Relaxed structures from a DFT study of Au on Si's site in SiC (P63mc); 4H polytype, on the hexagonal site of Si

They can include metastable forms, forms that only their symmetry keeps from distorting, and reference structures, such as a clean host or a free molecule. Many lattices were held, and may come from another functional. Learned potentials proposed many of the starting structures, and made any amorphous part.

A supercell with the defect (1 Au, 80 C and 79 Si atoms, charge +1, net moment 2 μB), relaxed in HSE06:
160
Lattice="-6.1558 10.6622 0 7.6948 -2.6655 -10.0772 -12.3116 -5.3311 0" pbc="T T T"
Si -0.003 -5.334 -10.076
Si 1.542 -2.663 -10.076
Si -3.08 -0.001 -10.076
Si 0.007 -0.002 -10.075
Si 1.548 2.663 -10.072
Si 0.005 5.332 -10.071
Si 3.077 5.329 -10.076
Si -4.65 2.645 -10.045
Si -1.508 2.653 -10.04
Si -3.072 5.355 -10.043
C -6.158 -5.332 -8.192
C -3.076 -5.331 -8.192
C -7.697 -2.666 -8.191
C -4.616 -2.663 -8.193
C -1.535 -2.663 -8.193
C 1.54 -2.666 -8.189
C 4.616 -2.668 -8.192
C -9.235 0 -8.186
C -6.163 0 -8.192
C -3.075 0.004 -8.192
C 0.001 0 -8.187
C 3.073 0.001 -8.194
C -10.775 2.665 -8.189
C -7.699 2.661 -8.19
C -4.629 2.658 -8.161
C -1.525 2.661 -8.159
C 1.542 2.665 -8.184
C -6.152 5.332 -8.192
C -3.076 5.341 -8.163
C 0.001 5.332 -8.184
Si -4.62 -6.221 -7.569
Si -6.161 -3.554 -7.572
Si -3.073 -3.551 -7.577
Si 0.001 -3.554 -7.561
Si -7.699 -0.891 -7.56
Si -4.619 -0.881 -7.578
Si -1.538 -0.888 -7.561
Si 1.537 -0.89 -7.559
Si 4.608 -0.892 -7.574
Si -9.239 1.776 -7.559
Si -3.078 1.776 -7.551
Si 3.078 1.775 -7.559
Si -7.69 4.438 -7.576
Si -4.618 4.442 -7.551
Si 1.539 4.442 -7.555
Si -0.002 7.109 -7.557
Si -6.167 1.771 -7.55
Si 0.01 1.772 -7.544
Si -1.535 4.444 -7.547
Si -3.079 7.116 -7.548
C -7.718 -6.23 -5.688
C -9.236 -3.556 -5.662
C -6.162 -3.553 -5.673
C -3.072 -3.549 -5.68
C -10.774 -0.888 -5.66
C -7.698 -0.89 -5.662
C -4.618 -0.868 -5.687
C -1.542 -0.887 -5.665
C 1.531 -0.891 -5.665
C -12.315 1.78 -5.661
C -9.238 1.779 -5.661
C -6.161 1.775 -5.659
C -3.077 1.78 -5.658
C 0.002 1.775 -5.653
C -10.777 4.444 -5.668
C -7.679 4.435 -5.684
C -4.615 4.441 -5.659
C -1.537 4.444 -5.656
C -6.157 7.107 -5.665
C -3.083 7.108 -5.658
Si -6.179 -5.339 -5.086
Si -4.616 -2.654 -5.111
Si -6.16 0 -5.052
Si -7.697 2.665 -5.051
Si -9.223 5.332 -5.103
Si -10.772 -2.664 -5.037
Si -7.7 -2.665 -5.045
Si -1.533 -2.661 -5.046
Si -12.31 0.002 -5.037
Si -9.237 0.001 -5.041
Si -3.075 0.006 -5.045
Si -0.002 0 -5.038
Si 3.067 -0.002 -5.046
Si -10.776 2.668 -5.043
Si -4.617 2.665 -5.039
Si -1.536 2.668 -5.037
Si -6.148 5.333 -5.044
Si -3.076 5.331 -5.038
Si -4.618 7.998 -5.039
Si -1.545 7.995 -5.043
C -9.27 -5.337 -3.154
C -4.59 -2.479 -3.244
C -6.149 0.011 -3.16
C -3.07 0.02 -3.154
C -13.87 2.645 -3.153
C -7.68 2.666 -3.159
C -12.513 5.225 -3.233
C -9.047 5.266 -3.236
C -6.126 5.329 -3.153
C -7.682 8.003 -3.153
C -10.774 -2.664 -3.148
C -7.702 -2.669 -3.15
C -12.309 0.002 -3.148
C -9.235 0.002 -3.149
C -0.008 0.002 -3.149
C -10.779 2.671 -3.147
C -4.614 2.665 -3.15
C -1.536 2.671 -3.148
C -3.073 5.325 -3.149
C -4.618 7.995 -3.15
Si -10.79 -4.439 -2.519
Si -7.751 -4.441 -2.509
Si -12.31 -1.773 -2.519
Si -9.242 -1.773 -2.518
Si -6.19 -1.769 -2.502
Si -3.033 -1.746 -2.509
Si -13.852 0.877 -2.518
Si -10.774 0.887 -2.518
Si -7.704 0.884 -2.512
Si -4.608 0.895 -2.515
Si -1.532 0.901 -2.518
Si -12.337 3.517 -2.509
Si -9.238 3.523 -2.499
Si -15.398 3.551 -2.519
Si -6.142 3.559 -2.515
Si -3.074 3.553 -2.519
Au -10.777 6.215 -2.537
Si -7.634 6.242 -2.504
Si -4.597 6.223 -2.516
Si -6.145 8.893 -2.517
C -10.777 -4.442 -0.624
C -12.31 -1.776 -0.625
C -9.231 -1.776 -0.624
C -6.151 -1.78 -0.621
C -13.851 0.886 -0.624
C -10.77 0.891 -0.624
C -7.692 0.888 -0.624
C -4.615 0.887 -0.624
C -1.538 0.889 -0.624
C -12.318 3.549 -0.62
C -15.393 3.553 -0.625
C -9.229 3.556 -0.619
C -6.154 3.555 -0.624
C -3.077 3.553 -0.624
C -13.859 6.216 -0.62
C -7.686 6.22 -0.618
C -4.613 6.22 -0.622
C -9.23 8.885 -0.623
C -6.155 8.885 -0.622
C -10.775 6.211 -0.401
Si -10.775 -2.666 -0.005
Si -12.312 -0.001 -0.006
Si -9.233 0 -0.003
Si -3.076 0.002 -0.001
Si -0.003 0 -0.001
Si -13.861 2.659 -0.002
Si -4.616 2.666 -0.003
Si -1.539 2.666 -0.005
Si -15.401 5.325 -0.001
Si -3.078 5.328 -0.002

A supercell with the defect (1 Au, 80 C and 79 Si atoms, charge +1), relaxed in HSE06:
160
Lattice="-6.1558 10.6622 0 7.6948 -2.6655 -10.0772 -12.3116 -5.3311 0" pbc="T T T"
Si -0.001 -5.334 -10.075
Si -3.074 -0.003 -10.075
Si 0.015 -0.011 -10.069
Si 1.557 2.66 -10.068
Si -3.069 5.345 -10.053
Si 0.008 5.329 -10.07
Si -4.648 2.64 -10.045
Si -1.493 2.639 -10.033
C -6.157 -5.333 -8.194
C -3.076 -5.332 -8.19
C -7.696 -2.664 -8.195
C -4.616 -2.663 -8.194
C -1.535 -2.667 -8.189
C 1.542 -2.673 -8.188
C 4.618 -2.673 -8.194
C -9.234 0.002 -8.189
C -6.161 0.003 -8.197
C -3.072 0.002 -8.192
C 0.006 -0.007 -8.182
C 3.077 -0.003 -8.193
C -10.773 2.666 -8.188
C -7.697 2.664 -8.19
C -4.624 2.657 -8.162
C -1.517 2.654 -8.153
C 1.546 2.662 -8.181
C -6.151 5.33 -8.189
C -3.072 5.329 -8.17
C 0.004 5.33 -8.184
Si -4.619 -6.22 -7.565
Si -6.162 -3.553 -7.578
Si -3.075 -3.553 -7.572
Si 0.001 -3.558 -7.557
Si -7.697 -0.888 -7.565
Si -4.619 -0.879 -7.582
Si -1.537 -0.893 -7.557
Si 1.541 -0.897 -7.558
Si 4.611 -0.895 -7.576
Si -9.236 1.778 -7.559
Si -6.166 1.773 -7.552
Si 3.082 1.773 -7.56
Si -7.691 4.44 -7.57
Si -4.617 4.439 -7.551
Si 1.543 4.44 -7.555
Si -3.076 7.109 -7.552
Si 0.002 7.107 -7.557
Si -3.073 1.773 -7.549
Si 0.017 1.765 -7.539
Si -1.529 4.438 -7.546
C -7.719 -6.23 -5.687
C -9.24 -3.556 -5.664
C -6.17 -3.548 -5.681
C -3.08 -3.549 -5.675
C -10.777 -0.889 -5.66
C -7.703 -0.885 -5.667
C -4.625 -0.864 -5.695
C -1.546 -0.892 -5.661
C 1.529 -0.895 -5.664
C -12.315 1.78 -5.661
C -9.241 1.782 -5.661
C -6.163 1.78 -5.661
C -3.079 1.778 -5.658
C -10.78 4.45 -5.661
C -7.684 4.437 -5.675
C -4.616 4.441 -5.659
C -1.538 4.441 -5.655
C -6.161 7.104 -5.661
C -3.083 7.104 -5.662
C 0.001 1.77 -5.65
Si -6.184 -5.328 -5.087
Si -4.626 -2.647 -5.117
Si -6.165 0.005 -5.055
Si -9.226 5.335 -5.085
Si -7.707 -2.66 -5.05
Si -1.54 -2.666 -5.042
Si -9.241 0.004 -5.042
Si -3.081 0.003 -5.047
Si -0.005 -0.005 -5.036
Si 3.063 -0.001 -5.047
Si -10.778 2.671 -5.04
Si -7.7 2.666 -5.046
Si -4.618 2.665 -5.04
Si -1.537 2.664 -5.036
Si 1.536 2.666 -5.036
Si -6.149 5.331 -5.039
Si -3.076 5.329 -5.038
Si -0.001 5.333 -5.037
Si -4.621 7.994 -5.039
Si -1.546 7.995 -5.047
C -4.611 -2.476 -3.262
C -9.277 -5.331 -3.156
C -7.713 -2.66 -3.154
C -6.156 0.015 -3.161
C -3.076 0.016 -3.156
C -13.871 2.655 -3.157
C -7.68 2.664 -3.155
C -12.526 5.248 -3.224
C -9.038 5.265 -3.209
C -3.07 5.329 -3.15
C -10.781 -2.662 -3.147
C -12.311 0.006 -3.149
C -9.24 0.007 -3.15
C -0.012 -0.001 -3.148
C -10.778 2.679 -3.145
C -4.613 2.665 -3.15
C -1.538 2.67 -3.148
C -6.119 5.329 -3.149
C -7.686 7.997 -3.149
C -4.619 7.996 -3.15
Si -10.797 -4.437 -2.518
Si -7.763 -4.429 -2.51
Si -12.314 -1.771 -2.52
Si -9.249 -1.768 -2.518
Si -6.196 -1.764 -2.512
Si -3.043 -1.752 -2.517
Si -13.851 0.883 -2.52
Si -10.777 0.892 -2.517
Si -7.705 0.885 -2.511
Si -4.612 0.894 -2.518
Si -1.536 0.898 -2.519
Si -12.336 3.527 -2.51
Si -9.231 3.524 -2.491
Si -15.4 3.558 -2.522
Si -6.141 3.557 -2.513
Si -3.074 3.555 -2.52
Au -10.778 6.223 -2.536
Si -7.627 6.237 -2.497
Si -4.594 6.225 -2.516
Si -6.149 8.891 -2.516
C -10.775 -4.441 -0.624
C -12.309 -1.776 -0.625
C -9.231 -1.777 -0.623
C -6.149 -1.787 -0.626
C -13.846 0.889 -0.627
C -10.767 0.89 -0.623
C -7.689 0.881 -0.621
C -4.613 0.884 -0.625
C -1.537 0.886 -0.625
C -12.313 3.548 -0.622
C -9.219 3.545 -0.611
C -15.389 3.557 -0.628
C -6.148 3.551 -0.62
C -3.074 3.554 -0.626
C -13.855 6.217 -0.621
C -7.677 6.215 -0.611
C -4.608 6.222 -0.622
C -9.229 8.878 -0.628
C -6.153 8.885 -0.622
C -10.762 6.181 -0.404
Si -10.774 -2.666 -0.004
Si -12.309 0 -0.007
Si -9.232 -0.003 0.001
Si -6.149 -0.005 0.001
Si -3.075 -0.003 -0.004
Si 0 -0.001 -0.001
Si -16.926 2.666 -0.001
Si -13.858 2.662 -0.006
Si -4.611 2.662 -0.004
Si -1.537 2.664 -0.007
Si -15.397 5.328 -0.001
Si -3.073 5.33 -0.006
